DFT results

formula & space group & system & theory & defect formation enthalpy ΔH$_f$ [eV] \\
\hline
Co$_5$Si$_3$ & No. 193 & point defect Va$_{Co}^{×}$ (8-fold site), 32-atom host supercell, Co-rich regime & PBEsol & 0.56 \\
AgIn$_2$ & No. 225 & point defect In$_{Ag}^{×}$, 24-atom host supercell, In-rich regime & PET-OMAD-S (machine-learned potential) & 0.30 \\